Computed values

(001) Sn5Rh3Tb2 surface in Cmc2_1, Sn (out of RhSn) termination above TbRh and, on the other side, Sn termination above Rh (out of RhSn) and Rh by r²SCAN → mean surface energy 1.22 J/m², mean tensile surface stress averaged over directions 1.1 N/m
(021) CuBSe2 surface in C2/m, B termination above Se by r²SCAN → outer atoms move out from slab middle (B) -0.30 Å
(110) Bi4Au3La3 surface in I-43d, LaAu termination above Bi, from the bulk band edges by r2SCAN+rVV10 → ionization energy 4.12 eV
(100) Al3Zr5 surface in I4/mcm, Zr termination above Al by r²SCAN → work function 3.83 eV; vs observed: Al3Zr5 (phase not stated): work function 3 eV (1550 K, approximate)
Hf3Sr2O8 in C2/m, La dopant on a Sr site (La_Sr), growth conditions most conducive to defect formation by r2SCAN with HSE06 band edges (remark: further charges may be stable) → formation energy with Fermi level at valence band top (charge +1) -4.72 eV, formation energy with Fermi level at valence band top (charge 0) 0.57 eV
(001) Ba2Sb2O7 surface in Imma, O termination above 2 O and, on the other side, 4 O termination above Ba2Sb2 by r²SCAN → mean surface energy 1.30 J/m², mean tensile surface stress averaged over directions -1.3 N/m
α-quartz GeO2 in P3121, Hf on Ge's site next to Y on Ge's site by HSE (remark: Hf_Ge–Y_Ge(-1) is lower with its parts further apart) → net spin moment (charge -1) 0 μB
EuNiGe2 in Cmcm, (001) surface, ending in EuNiGe2 over EuNiGe2 by r²SCAN → moment within spheres of topmost atoms (Eu) 6.82 μB